First-principles data

CsKTl2O2 (Cm) | r2SCAN+D3(BJ) | effective mass of electrons: 0.47 m_0